Cl5CsPuRb2 [#71] by r2SCAN+rVV10 => absolute value of the spin moment μS at the Pu site (SOC included) 5.11 Bohr magnetons, net spin magnetic moment including spin–orbit interaction 5.84 μB per formula unit
BaBiAlSe4 [P21/m] by r2SCAN+rVV10 => pressure derivative of the band gap -28.2 meV/GPa, theoretical dE_g/d ln V 0.82 eV, theoretical V(∂Eg^dir/∂V) 2.77 eV, bulk modulus of elasticity 29.3 GPa
MgGaSnS4 [Imma] by r2SCAN => 4s-projected local density of states at the Fermi level per eV per gallium atom 0.059, 4p-projected local density of states at the Fermi level per eV per gallium atom 0.080, 5s-projected local density of states at the Fermi level per eV per tin atom 0.50, 5p-projected local density of states at the Fermi level per eV per tin atom 0.037, 3p-projected local density of states at the Fermi level per eV per sulfur atom 0.21
GeInPt4Sc2 [#38] by r2SCAN => average QTAIM charge of Sc 1.71 e, average QTAIM charge of Pt -1.08 e, average QTAIM charge of In 0.53 e, average QTAIM charge of Ge 0.38 e
Zn3(BO3)(PO4) [Cm] by r2SCAN => average QTAIM charge of Zn 1.41 e, average QTAIM charge of B 2.42 e, average QTAIM charge of P 3.89 e, average QTAIM charge of O -1.51 e
Sr2BrClF2 [P4mm] by r2SCAN shifted to the HSE06 gap => long-wavelength refractive index 1.71, electronic contribution to the dielectric constant 2.92, real refractive index (589 nm) 1.73, birefringence Δn at long wavelengths 0.022, birefringence at a wavelength of 589 nm 0.023, Abbe number 52
Pd5ScTe [#123] by r2SCAN => average volume per atom 17.4 Å3/atom
FeHf5Sb2 [#140] by r2SCAN => site-resolved magnetic moment (Fe) 2.52 Bohr magnetons